DFT results

Compound; Space group; Theory; Result
W4Nb4Bi9AgO36; Pm, #6; r2SCAN; "density 8.20 g/cm³; cohesive energy 5.42 eV/atom"
(0 0 1)-oriented CdBaH4 surface; Pnma, #62; r2SCAN; surface energy 0.34 J/m2